Relaxed structures from a DFT study of interstitial Al at the C core of the basal 30° Shockley partial in SiC (P63mc)

They can include metastable forms and reference structures, such as a clean host or a free molecule. Learned potentials proposed many of the starting structures, and made any amorphous part.

The defect in the dipole's cell (AlC448Si448, net moment 1 μB), relaxed in r2SCAN:
897
Lattice="19.1785 -20.1684 -0.681 18.2296 20.1684 0.7312 0 0 12.3107" pbc="T T T"
Si 20.819 -2.2 0.133
C 15.421 -0.328 0.072
Si 11.854 0.301 0.091
C 17.266 -17.957 0.195
Si 20.831 -17.334 0.204
C 20.897 -5.355 0.242
Si 19.105 -4.729 0.226
C 13.746 -2.859 0.246
C 19.053 -2.833 0.155
C 24.432 -2.801 0.186
Si 15.497 -2.217 0.178
Si 26.208 -2.138 0.199
C 10.158 -0.374 0.169
C 15.553 -15.433 0.288
C 20.888 -15.444 0.258
Si 19.114 -14.809 0.265
C 19.143 -12.914 0.294
C 24.503 -12.927 0.329
Si 15.586 -12.286 0.324
Si 20.928 -12.292 0.298
C 15.593 -10.401 0.321
C 20.934 -10.401 0.308
Si 17.37 -9.771 0.302
Si 22.716 -9.767 0.331
C 12.033 -7.887 0.345
C 17.362 -7.878 0.282
C 22.707 -7.864 0.323
Si 15.582 -7.258 0.292
Si 20.919 -7.246 0.286
C 15.563 -5.372 0.261
Si 13.784 -4.749 0.294
Si 24.473 -4.698 0.281
C 13.807 -12.901 0.362
C 10.258 -10.387 0.42
C 26.29 -10.404 0.399
Si 12.038 -9.77 0.368
Si 10.254 -7.279 0.398
Si 26.284 -7.212 0.401
C 10.248 -5.407 0.392
C 26.28 -5.3 0.364
Si 10.216 -2.25 0.355
Si 28.072 -9.766 0.467
C 28.067 -7.854 0.488
Si 8.479 -4.782 0.481
Si 29.893 -4.698 0.548
C 8.477 -2.91 0.528
C 31.671 -5.349 0.601
C 29.937 -2.801 0.607
Si 4.981 -2.224 0.632
C 3.206 -2.85 0.655
Si 31.749 -2.191 0.692
C 5.053 -0.332 0.724
C 31.877 -0.296 0.838
Si 3.308 0.308 0.765
Si 35.412 0.321 0.837
Si 8.598 0.283 0.865
Si 30.14 0.345 0.912
C 3.419 2.198 0.887
C 30.203 2.244 1.027
Si 7.042 2.804 0.989
Si 33.737 2.847 0.964
C 7.089 4.695 1.029
Si 5.304 5.34 0.984
C 8.837 2.161 1.109
Si 28.481 2.973 1.143
Si 32.018 5.377 1.07
Si 7.115 7.86 1.06
C 28.493 4.829 1.163
Si 10.717 5.325 1.174
Si 26.713 5.422 1.24
C 10.7 7.23 1.158
C 26.711 7.299 1.229
Si 12.482 7.864 1.228
Si 28.49 7.908 1.169
C 12.469 9.762 1.23
Si 24.927 10.399 1.218
C 24.927 12.281 1.206
C 25.003 2.252 1.317
C 12.516 4.708 1.287
C 23.187 4.753 1.323
Si 16.086 5.355 1.343
Si 21.41 5.372 1.346
C 16.058 7.251 1.297
C 21.388 7.264 1.312
Si 17.833 7.877 1.312
Si 23.157 7.896 1.283
C 17.82 9.766 1.296
C 23.151 9.775 1.261
Si 14.252 10.394 1.271
Si 19.597 10.397 1.292
C 14.253 12.294 1.287
C 19.601 12.29 1.295
Si 12.472 12.925 1.255
Si 17.825 12.914 1.308
Si 23.155 12.905 1.258
C 17.846 14.803 1.336
C 23.166 14.787 1.284
Si 16.075 15.438 1.339
Si 21.401 15.426 1.327
Si 25.076 0.352 1.438
C 14.37 2.2 1.434
C 19.717 2.216 1.433
Si 12.559 2.816 1.376
Si 17.931 2.838 1.436
Si 23.229 2.865 1.373
C 17.874 4.728 1.368
C 16.123 17.333 1.4
Si 17.911 17.962 1.413
C 23.346 -0.298 1.527
Si 19.81 0.32 1.538
C 17.989 19.857 1.491
C 12.76 -0.345 1.641
C 18.059 -0.32 1.578
Si 14.501 0.304 1.583
C 19.923 -17.96 1.727
Si 18.161 -17.327 1.744
C 16.39 -2.843 1.724
C 21.732 -2.824 1.694
Si 18.15 -2.209 1.682
Si 23.502 -2.183 1.69
C 18.215 -15.438 1.798
Si 16.446 -14.803 1.826
Si 21.79 -14.815 1.809
C 21.819 -12.917 1.837
Si 18.253 -12.289 1.837
C 18.26 -10.401 1.841
Si 20.04 -9.769 1.843
C 14.697 -7.881 1.84
C 20.03 -7.873 1.827
Si 18.247 -7.252 1.815
C 12.905 -5.386 1.849
C 18.224 -5.364 1.776
C 23.582 -5.337 1.822
Si 16.439 -4.736 1.785
Si 21.783 -4.72 1.776
C 27.206 -2.722 1.819
Si 12.844 -2.232 1.776
C 16.471 -12.91 1.855
Si 12.925 -12.272 1.911
Si 23.608 -12.297 1.864
C 12.929 -10.394 1.901
C 23.611 -10.4 1.88
Si 14.705 -9.77 1.863
Si 25.395 -9.763 1.927
C 9.364 -7.89 1.948
C 25.388 -7.85 1.929
Si 12.919 -7.267 1.872
Si 23.598 -7.233 1.867
Si 11.129 -4.771 1.906
Si 27.19 -4.655 1.909
C 11.101 -2.884 1.886
Si 9.367 -9.769 1.966
Si 7.585 -7.282 2.005
Si 28.965 -7.222 2.043
C 7.586 -5.41 2.02
C 28.974 -5.317 2.057
Si 5.824 -4.763 2.089
C 5.842 -2.871 2.147
Si 7.615 -2.273 2.094
Si 29.05 -2.159 2.147
Si 32.577 -4.721 2.163
C 32.627 -2.824 2.23
Si 2.329 -2.214 2.205
C 7.653 -0.382 2.241
Si 34.424 -2.201 2.267
C 2.393 -0.318 2.279
Si 0.647 0.318 2.311
Si 5.927 0.291 2.285
Si 27.635 0.551 2.349
C 34.514 -0.305 2.366
Si 32.758 0.331 2.404
Si 4.327 2.823 2.449
C 29.273 -0.292 2.457
C 6.1 2.175 2.478
C 32.844 2.221 2.498
C 4.39 4.714 2.505
Si 31.092 2.863 2.568
C 31.126 4.752 2.615
Si 8.007 5.312 2.591
C 8.012 7.222 2.607
C 27.622 2.37 2.706
Si 9.799 2.751 2.683
C 9.803 4.661 2.676
Si 29.372 5.421 2.694
C 29.378 7.298 2.7
Si 9.797 7.854 2.682
C 9.789 9.759 2.698
Si 25.855 2.918 2.826
C 25.831 4.792 2.798
Si 13.406 5.339 2.828
Si 24.058 5.397 2.845
C 13.382 7.239 2.783
C 24.047 7.282 2.82
Si 15.16 7.871 2.825
Si 20.497 7.884 2.848
Si 25.821 7.905 2.773
C 15.146 9.763 2.816
C 20.487 9.769 2.829
C 25.818 9.779 2.751
Si 11.571 10.396 2.759
Si 16.927 10.395 2.833
Si 22.262 10.399 2.804
C 11.569 12.303 2.781
C 16.93 12.291 2.843
C 22.264 12.286 2.8
Si 15.151 12.916 2.835
Si 20.491 12.91 2.833
C 11.636 2.168 2.903
C 22.364 2.229 2.932
C 15.201 4.719 2.886
C 20.534 4.736 2.897
Si 18.753 5.362 2.897
C 18.726 7.256 2.857
C 15.174 14.808 2.864
C 20.508 14.796 2.861
Si 18.74 15.433 2.884
C 18.781 17.326 2.941
C 26.056 -0.247 2.992
Si 22.451 0.334 3.047
C 17.049 2.208 2.984
Si 15.252 2.828 2.964
Si 20.587 2.848 2.955
C 15.395 -0.329 3.141
C 20.706 -0.313 3.092
Si 11.825 0.283 3.136
Si 17.15 0.312 3.098
C 19.053 -2.835 3.233
Si 20.817 -2.2 3.211
C 17.266 -17.956 3.274
Si 20.824 -17.332 3.282
C 20.886 -15.443 3.337
Si 19.112 -14.808 3.344
C 15.559 -5.372 3.338
C 20.896 -5.356 3.321
Si 19.105 -4.73 3.304
C 13.733 -2.856 3.319
C 24.449 -2.789 3.263
Si 15.487 -2.218 3.252
Si 26.236 -2.118 3.283
C 15.553 -15.432 3.365
C 13.807 -12.901 3.44
C 19.142 -12.913 3.372
C 24.504 -12.931 3.406
Si 15.586 -12.286 3.401
Si 20.927 -12.292 3.377
C 15.593 -10.401 3.399
C 20.933 -10.401 3.386
Si 12.038 -9.771 3.446
Si 17.37 -9.771 3.38
Si 22.715 -9.767 3.411
C 12.034 -7.888 3.422
C 17.361 -7.878 3.359
C 22.706 -7.866 3.402
Si 15.581 -7.257 3.37
Si 20.919 -7.247 3.365
C 26.282 -5.3 3.44
Si 13.778 -4.749 3.369
Si 24.479 -4.691 3.359
C 10.214 -0.503 3.434
C 10.258 -10.387 3.497
C 26.29 -10.407 3.477
Si 28.071 -9.767 3.544
Si 10.256 -7.28 3.473
Si 26.285 -7.212 3.477
C 10.252 -5.404 3.469
Si 8.473 -4.809 3.549
Si 10.225 -2.33 3.465
C 28.066 -7.854 3.564
Si 29.891 -4.699 3.631
C 8.471 -2.945 3.585
C 31.67 -5.349 3.68
C 3.192 -2.856 3.728
C 29.933 -2.802 3.697
Si 4.961 -2.237 3.701
Si 8.602 0.259 3.719
Si 31.744 -2.186 3.777
C 4.99 -0.341 3.774
Si 3.268 0.309 3.831
C 31.857 -0.292 3.935
Si 35.413 0.322 3.917
Si 30.1 0.354 4.007
C 3.41 2.198 3.963
Si 33.738 2.848 4.042
C 8.823 2.116 4.136
C 30.205 2.242 4.111
Si 7.034 2.791 4.053
C 7.087 4.683 4.103
Si 5.303 5.336 4.061
Si 32.019 5.377 4.147
Si 7.115 7.856 4.14
Si 28.476 2.929 4.23
C 28.488 4.805 4.245
Si 10.705 5.293 4.245
C 10.694 7.21 4.232
Si 28.489 7.909 4.246
Si 26.715 5.417 4.318
C 26.712 7.296 4.306
Si 12.478 7.855 4.306
C 12.466 9.756 4.308
C 23.15 9.774 4.338
Si 14.25 10.392 4.349
Si 24.926 10.396 4.296
C 24.925 12.276 4.285
Si 12.471 12.924 4.333
Si 23.153 12.899 4.334
C 25.003 2.262 4.391
Si 12.545 2.8 4.447
Si 23.23 2.866 4.448
C 12.51 4.693 4.36
C 17.874 4.727 4.444
C 23.187 4.754 4.4
Si 16.086 5.353 4.419
Si 21.41 5.373 4.423
C 16.059 7.249 4.374
C 21.387 7.264 4.389
Si 17.833 7.877 4.389
Si 23.156 7.895 4.36
C 17.82 9.766 4.374
Si 19.597 10.397 4.37
C 14.252 12.292 4.365
C 19.601 12.289 4.373
Si 17.825 12.913 4.386
C 17.847 14.802 4.415
C 23.161 14.78 4.358
Si 16.075 15.437 4.417
Si 21.396 15.422 4.403
Si 25.115 0.369 4.499
C 14.358 2.194 4.506
C 19.716 2.215 4.508
Si 17.93 2.837 4.509
C 16.124 17.333 4.477
Si 17.91 17.962 4.492
C 18.055 -0.322 4.649
C 23.366 -0.29 4.588
Si 19.806 0.319 4.613
C 17.99 19.858 4.573
C 12.728 -0.351 4.726
Si 14.481 0.3 4.659
C 19.928 -17.962 4.809
Si 18.164 -17.329 4.824
C 16.388 -2.845 4.796
C 21.735 -2.822 4.769
Si 18.147 -2.21 4.757
Si 23.507 -2.175 4.763
C 18.216 -15.439 4.878
Si 16.447 -14.804 4.905
Si 21.793 -14.818 4.887
C 16.472 -12.911 4.933
C 21.821 -12.92 4.915
Si 18.253 -12.29 4.916
Si 23.611 -12.302 4.943
C 18.26 -10.402 4.919
Si 14.705 -9.771 4.941
Si 20.04 -9.77 4.921
C 14.698 -7.883 4.918
C 20.03 -7.874 4.905
Si 12.92 -7.271 4.95
Si 18.247 -7.253 4.893
Si 23.598 -7.233 4.943
C 12.906 -5.392 4.927
C 18.223 -5.365 4.854
C 23.583 -5.337 4.897
Si 16.438 -4.737 4.861
Si 21.784 -4.718 4.852
C 27.197 -2.732 4.9
Si 12.839 -2.238 4.856
Si 12.926 -12.272 4.988
C 12.929 -10.394 4.978
C 23.612 -10.403 4.958
Si 9.367 -9.771 5.043
Si 25.396 -9.763 5.004
C 9.364 -7.892 5.024
C 25.388 -7.85 5.006
Si 11.129 -4.787 5
Si 27.187 -4.658 4.987
C 11.104 -2.907 5.001
C 7.532 -0.455 5.034
Si 7.584 -7.287 5.084
Si 28.964 -7.225 5.121
C 7.582 -5.417 5.097
C 28.972 -5.321 5.136
Si 7.588 -2.33 5.12
Si 5.814 -4.777 5.165
Si 32.58 -4.723 5.24
C 5.821 -2.893 5.216
Si 29.02 -2.147 5.226
C 32.632 -2.827 5.306
Si 2.332 -2.215 5.287
Si 34.427 -2.201 5.344
Si 5.862 0.275 5.309
C 2.404 -0.319 5.371
C 34.522 -0.306 5.443
Si 0.653 0.316 5.397
C 29.161 -0.262 5.517
Si 32.77 0.332 5.473
C 6.1 2.155 5.546
Si 4.327 2.818 5.526
C 32.848 2.222 5.576
Si 31.096 2.865 5.642
C 4.395 4.707 5.582
C 31.128 4.754 5.692
Si 8.009 5.293 5.669
C 8.014 7.21 5.686
C 27.593 2.374 5.779
Si 9.816 2.698 5.752
C 9.797 4.622 5.756
Si 29.373 5.423 5.763
C 29.379 7.3 5.775
Si 9.797 7.851 5.756
C 9.787 9.757 5.773
C 25.817 9.779 5.829
Si 11.57 10.394 5.837
Si 25.84 2.929 5.901
C 25.825 4.799 5.877
Si 13.404 5.331 5.904
Si 24.055 5.4 5.923
C 13.382 7.233 5.858
C 18.726 7.255 5.934
C 24.045 7.284 5.898
Si 15.16 7.868 5.901
Si 20.497 7.883 5.926
Si 25.82 7.904 5.851
C 15.146 9.761 5.893
C 20.487 9.768 5.907
Si 16.927 10.394 5.911
Si 22.262 10.398 5.883
C 11.569 12.302 5.858
C 16.931 12.29 5.921
C 22.265 12.286 5.88
Si 15.151 12.915 5.912
Si 20.492 12.91 5.912
C 15.175 14.807 5.942
C 20.509 14.796 5.941
C 25.949 -0.285 6.048
C 11.643 2.153 5.989
C 22.367 2.229 6.009
Si 15.259 2.825 6.033
Si 20.587 2.846 6.032
C 15.201 4.715 5.959
C 20.535 4.735 5.974
Si 18.753 5.361 5.974
Si 18.741 15.432 5.963
C 18.782 17.327 6.021
Si 22.461 0.334 6.115
Si 27.59 0.555 6.143
C 17.053 2.206 6.055
C 15.402 -0.334 6.206
C 20.711 -0.313 6.166
Si 11.79 0.268 6.237
Si 17.152 0.311 6.168
C 19.053 -2.835 6.309
C 24.432 -2.802 6.342
Si 15.49 -2.221 6.325
Si 20.819 -2.2 6.287
C 17.267 -17.957 6.353
Si 20.838 -17.337 6.363
C 15.553 -15.433 6.444
C 20.892 -15.447 6.416
Si 19.117 -14.811 6.422
C 17.361 -7.879 6.437
Si 15.582 -7.259 6.448
Si 20.919 -7.247 6.442
C 15.561 -5.374 6.415
C 20.897 -5.356 6.398
Si 13.781 -4.754 6.445
Si 19.105 -4.73 6.381
Si 24.473 -4.698 6.437
C 13.739 -2.865 6.391
Si 26.208 -2.138 6.355
Si 8.399 0.191 6.39
C 13.807 -12.901 6.518
C 19.144 -12.916 6.45
C 24.509 -12.942 6.483
Si 15.586 -12.286 6.48
Si 20.93 -12.295 6.455
C 15.593 -10.402 6.477
C 20.934 -10.403 6.464
Si 12.038 -9.772 6.524
Si 17.37 -9.772 6.458
Si 22.717 -9.769 6.489
C 12.034 -7.89 6.501
C 22.707 -7.866 6.479
C 26.28 -5.301 6.519
C 10.258 -10.387 6.576
C 26.29 -10.407 6.552
Si 28.072 -9.769 6.621
C 28.066 -7.856 6.642
Si 10.254 -7.286 6.553
Si 26.285 -7.213 6.556
C 10.248 -5.417 6.55
Si 8.474 -4.805 6.622
C 8.464 -2.938 6.641
Si 10.212 -2.301 6.555
C 10.119 -0.437 6.611
Si 29.893 -4.698 6.704
C 31.671 -5.349 6.756
C 3.203 -2.854 6.808
C 29.937 -2.801 6.762
Si 4.978 -2.235 6.785
Si 31.749 -2.191 6.848
C 5.053 -0.342 6.877
Si 3.31 0.303 6.924
C 31.877 -0.296 6.994
Si 35.413 0.321 6.997
C 3.431 2.192 7.048
Si 30.14 0.345 7.067
C 8.795 1.942 7.147
Si 7.039 2.75 7.145
Si 33.738 2.847 7.121
Si 5.316 5.32 7.14
C 30.203 2.244 7.182
C 7.107 4.653 7.183
Si 32.018 5.377 7.226
Si 7.116 7.855 7.216
Si 28.481 2.973 7.298
C 28.493 4.829 7.318
Si 10.709 5.304 7.321
C 10.701 7.22 7.297
Si 28.489 7.907 7.325
C 12.515 4.688 7.436
Si 26.713 5.422 7.396
C 26.711 7.299 7.385
Si 12.479 7.859 7.378
Si 23.157 7.896 7.439
C 12.468 9.758 7.384
C 23.151 9.775 7.417
Si 14.251 10.392 7.426
Si 19.597 10.397 7.448
Si 24.927 10.398 7.376
C 14.253 12.293 7.442
C 24.927 12.279 7.367
Si 12.471 12.924 7.41
Si 23.154 12.899 7.415
C 23.164 14.779 7.442
C 25.002 2.252 7.472
Si 12.577 2.79 7.533
Si 23.228 2.864 7.528
C 17.873 4.726 7.52
C 23.187 4.753 7.479
Si 16.085 5.35 7.495
Si 21.409 5.372 7.501
C 16.057 7.247 7.451
C 21.388 7.264 7.467
Si 17.832 7.876 7.467
C 17.82 9.765 7.452
C 19.601 12.29 7.452
Si 17.825 12.913 7.464
C 17.847 14.803 7.494
Si 16.076 15.438 7.495
Si 21.4 15.423 7.483
Si 25.076 0.352 7.594
C 14.387 2.19 7.572
C 19.715 2.215 7.585
Si 17.929 2.836 7.585
C 16.125 17.333 7.557
Si 17.913 17.961 7.572
C 18.055 -0.321 7.724
C 23.346 -0.298 7.682
Si 14.506 0.295 7.724
Si 19.808 0.32 7.688
C 17.992 19.857 7.656
C 21.731 -2.824 7.849
Si 18.148 -2.209 7.834
Si 23.502 -2.183 7.845
C 12.769 -0.367 7.783
C 19.932 -17.964 7.885
Si 18.167 -17.33 7.9
C 18.223 -5.364 7.931
Si 16.438 -4.737 7.938
Si 21.782 -4.72 7.931
C 16.388 -2.843 7.874
Si 12.849 -2.248 7.927
C 18.218 -15.441 7.954
Si 16.448 -14.805 7.982
Si 21.802 -14.824 7.966
C 16.473 -12.911 8.01
C 21.825 -12.924 7.993
Si 18.254 -12.291 7.993
Si 23.615 -12.307 8.02
C 18.261 -10.402 7.997
C 23.614 -10.406 8.035
Si 14.705 -9.771 8.019
Si 20.04 -9.771 7.998
C 14.699 -7.884 7.996
C 20.03 -7.874 7.982
Si 12.921 -7.271 8.028
Si 18.247 -7.253 7.97
Si 23.598 -7.233 8.022
C 12.909 -5.394 8.005
C 23.582 -5.337 7.978
C 27.205 -2.722 7.974
Si 12.925 -12.272 8.067
C 12.928 -10.394 8.057
Si 9.366 -9.769 8.123
Si 25.396 -9.764 8.081
C 9.364 -7.89 8.105
C 25.388 -7.851 8.084
Si 11.132 -4.792 8.072
Si 27.19 -4.655 8.064
C 11.109 -2.922 8.062
C 7.697 -0.428 8.064
Si 7.588 -7.276 8.165
Si 28.965 -7.223 8.198
C 7.591 -5.399 8.181
C 28.974 -5.317 8.212
Si 5.824 -4.763 8.244
Si 7.617 -2.285 8.195
Si 32.578 -4.722 8.319
C 5.845 -2.877 8.297
Si 29.049 -2.159 8.302
Si 9.401 0.209 8.261
C 32.627 -2.824 8.386
Si 2.342 -2.215 8.366
Si 34.425 -2.201 8.423
C 2.42 -0.321 8.449
Si 6.019 0.273 8.424
C 34.514 -0.306 8.523
Si 0.665 0.315 8.475
Si 27.635 0.551 8.504
C 29.273 -0.293 8.612
Si 32.757 0.33 8.56
Si 4.362 2.805 8.616
C 6.151 2.148 8.655
C 32.844 2.221 8.654
Si 31.092 2.863 8.723
C 4.408 4.698 8.663
C 9.808 4.734 8.831
C 31.126 4.752 8.771
Si 8.023 5.305 8.752
Si 29.372 5.421 8.849
C 8.006 7.222 8.761
Si 9.798 7.847 8.83
C 9.789 9.756 8.85
C 27.622 2.37 8.862
Al 9.903 2.775 8.935
C 13.381 7.237 8.934
C 29.378 7.299 8.856
Si 25.82 7.905 8.93
C 25.818 9.779 8.908
Si 11.571 10.395 8.913
C 11.569 12.303 8.935
Si 25.854 2.918 8.981
C 15.201 4.716 9.038
C 25.831 4.792 8.953
Si 13.405 5.335 8.979
Si 24.058 5.397 9.001
C 18.725 7.255 9.012
C 24.046 7.282 8.975
Si 15.159 7.869 8.978
Si 20.497 7.883 9.004
C 15.147 9.762 8.97
C 20.487 9.769 8.985
Si 16.927 10.395 8.988
Si 22.262 10.399 8.961
C 16.93 12.291 8.999
C 22.265 12.287 8.959
Si 15.151 12.916 8.99
Si 20.493 12.911 8.99
C 15.174 14.808 9.019
C 20.511 14.797 9.02
Si 18.744 15.433 9.041
C 26.055 -0.247 9.147
C 11.781 2.12 9.082
C 17.055 2.207 9.137
C 22.363 2.229 9.087
Si 15.26 2.824 9.115
Si 20.584 2.847 9.11
C 20.533 4.736 9.052
Si 18.752 5.361 9.051
C 18.788 17.327 9.099
C 20.703 -0.312 9.246
Si 17.158 0.312 9.248
Si 22.449 0.334 9.201
C 15.41 -0.329 9.291
Si 11.971 0.273 9.346
C 17.268 -17.957 9.428
Si 20.84 -17.34 9.437
C 19.05 -2.834 9.387
C 24.448 -2.789 9.418
Si 15.493 -2.217 9.405
Si 20.816 -2.2 9.366
Si 26.236 -2.118 9.438
C 15.554 -15.433 9.52
C 20.893 -15.449 9.492
Si 19.118 -14.812 9.498
C 19.144 -12.916 9.527
Si 20.93 -12.295 9.531
C 20.934 -10.403 9.54
Si 17.37 -9.771 9.535
C 17.362 -7.878 9.515
Si 15.582 -7.258 9.525
Si 20.919 -7.247 9.52
C 15.562 -5.373 9.493
C 20.896 -5.356 9.476
Si 13.782 -4.751 9.525
Si 19.105 -4.729 9.459
Si 24.479 -4.691 9.514
C 13.741 -2.859 9.473
C 13.808 -12.901 9.595
C 24.511 -12.942 9.563
Si 15.587 -12.286 9.557
C 15.593 -10.401 9.554
C 26.29 -10.404 9.632
Si 12.037 -9.769 9.602
Si 22.717 -9.769 9.565
C 12.031 -7.885 9.579
C 22.706 -7.867 9.556
Si 10.251 -7.276 9.632
Si 26.285 -7.213 9.632
C 10.245 -5.4 9.63
C 26.282 -5.301 9.595
Si 10.245 -2.329 9.618
C 10.297 -0.462 9.605
C 10.257 -10.386 9.654
Si 28.073 -9.768 9.698
C 28.067 -7.855 9.719
Si 8.472 -4.769 9.712
C 8.467 -2.874 9.749
C 31.67 -5.349 9.834
Si 29.891 -4.699 9.786
C 3.215 -2.849 9.887
C 29.933 -2.803 9.852
Si 4.996 -2.229 9.864
Si 31.744 -2.186 9.932
C 5.097 -0.338 9.947
Si 3.336 0.303 9.993
C 31.856 -0.292 10.09
Si 35.417 0.321 10.072
C 3.434 2.191 10.122
Si 30.1 0.353 10.162
Si 33.739 2.847 10.197
Si 5.327 5.315 10.22
C 30.205 2.242 10.266
Si 7.117 2.731 10.259
C 7.121 4.653 10.266
Si 32.019 5.377 10.302
Si 7.116 7.859 10.292
Si 28.476 2.93 10.385
C 28.488 4.805 10.4
Si 10.713 5.326 10.395
C 10.702 7.234 10.389
Si 28.489 7.91 10.402
C 24.928 12.283 10.444
C 8.921 2.085 10.481
C 25.002 2.262 10.546
C 12.517 4.702 10.515
Si 26.715 5.417 10.473
C 16.057 7.249 10.529
C 21.387 7.264 10.544
C 26.712 7.296 10.462
Si 12.481 7.864 10.459
Si 17.832 7.876 10.544
Si 23.157 7.896 10.516
C 12.469 9.762 10.462
C 17.82 9.766 10.529
C 23.151 9.776 10.495
Si 14.252 10.394 10.503
Si 19.597 10.397 10.525
Si 24.928 10.4 10.453
C 14.253 12.294 10.52
C 19.601 12.29 10.529
Si 12.471 12.925 10.488
Si 17.825 12.914 10.541
Si 23.156 12.905 10.493
C 23.169 14.787 10.519
Si 12.588 2.807 10.613
Si 23.229 2.865 10.603
C 17.873 4.727 10.6
C 23.186 4.754 10.556
Si 16.085 5.352 10.574
Si 21.409 5.373 10.578
C 17.848 14.803 10.571
Si 16.077 15.438 10.573
Si 21.405 15.427 10.561
C 16.126 17.333 10.633
Si 17.915 17.962 10.648
C 23.364 -0.29 10.743
Si 25.114 0.369 10.654
C 14.397 2.199 10.678
C 19.716 2.215 10.665
Si 17.93 2.837 10.666
C 17.996 19.857 10.729
C 18.057 -0.32 10.807
Si 14.534 0.305 10.829
Si 19.807 0.32 10.769
C 21.734 -2.821 10.924
Si 18.148 -2.208 10.914
Si 23.506 -2.175 10.918
C 12.811 -0.351 10.911
Si 9.22 0.262 10.874
C 19.931 -17.963 10.96
Si 18.166 -17.33 10.977
C 18.217 -15.441 11.031
Si 21.797 -14.818 11.041
Si 18.247 -7.252 11.048
C 18.223 -5.364 11.009
Si 16.439 -4.736 11.017
Si 21.784 -4.718 11.007
C 16.389 -2.842 10.954
Si 12.862 -2.237 11.019
Si 16.447 -14.805 11.059
C 16.472 -12.911 11.088
C 21.822 -12.919 11.07
Si 12.925 -12.271 11.143
Si 18.254 -12.29 11.07
Si 23.612 -12.302 11.095
C 12.929 -10.393 11.134
C 18.261 -10.402 11.074
C 23.613 -10.402 11.111
Si 14.705 -9.77 11.096
Si 20.04 -9.77 11.075
C 14.699 -7.883 11.073
C 20.03 -7.874 11.06
Si 12.921 -7.269 11.106
Si 23.598 -7.233 11.098
C 12.91 -5.391 11.084
C 23.582 -5.337 11.052
Si 27.187 -4.659 11.142
C 11.12 -2.906 11.143
C 27.196 -2.732 11.055
Si 9.366 -9.768 11.2
Si 25.396 -9.762 11.159
C 9.363 -7.889 11.182
C 25.389 -7.849 11.162
Si 7.588 -7.272 11.241
Si 11.135 -4.782 11.153
Si 28.964 -7.225 11.276
C 7.592 -5.394 11.259
C 28.972 -5.321 11.291
Si 5.827 -4.755 11.325
Si 7.613 -2.242 11.349
Si 32.579 -4.723 11.395
C 5.847 -2.867 11.384
Si 2.343 -2.213 11.441
Si 29.02 -2.147 11.381
C 32.632 -2.827 11.46
Si 34.427 -2.201 11.498
C 2.425 -0.319 11.517
Si 0.666 0.315 11.546
Si 5.971 0.295 11.518
C 7.662 -0.376 11.558
C 34.521 -0.306 11.596
Si 32.769 0.332 11.627
C 29.16 -0.262 11.673
C 6.112 2.174 11.725
C 32.847 2.222 11.731
Si 4.343 2.819 11.685
C 4.398 4.71 11.739
Si 31.096 2.865 11.797
C 31.128 4.754 11.847
Si 8.016 5.314 11.827
C 8.014 7.225 11.839
C 27.593 2.374 11.935
C 9.819 4.695 11.926
Si 29.373 5.423 11.918
C 29.379 7.3 11.93
Si 9.8 7.859 11.913
C 9.789 9.762 11.931
Si 9.837 2.804 11.972
C 25.825 4.799 12.032
C 13.382 7.242 12.015
Si 25.82 7.905 12.006
C 15.147 9.763 12.048
C 25.818 9.78 11.984
Si 11.572 10.397 11.992
Si 22.263 10.4 12.038
C 11.569 12.304 12.014
C 22.265 12.288 12.035
Si 25.84 2.929 12.056
C 15.203 4.721 12.12
C 20.534 4.736 12.13
Si 13.407 5.341 12.059
Si 18.752 5.361 12.13
Si 24.055 5.401 12.078
C 18.725 7.256 12.09
C 24.045 7.284 12.053
Si 15.161 7.871 12.057
Si 20.497 7.884 12.081
C 20.487 9.769 12.062
Si 16.927 10.395 12.066
C 16.931 12.291 12.076
Si 15.152 12.916 12.067
Si 20.492 12.912 12.067
C 15.175 14.808 12.097
C 20.511 14.799 12.095
Si 18.743 15.434 12.117
C 25.948 -0.285 12.203
C 11.669 2.189 12.153
C 17.059 2.209 12.221
C 22.366 2.229 12.165
Si 15.266 2.832 12.202
Si 20.586 2.847 12.189
C 18.788 17.328 12.175
C 20.711 -0.312 12.323
Si 17.164 0.314 12.335
Si 22.461 0.335 12.271
Si 27.59 0.555 12.298
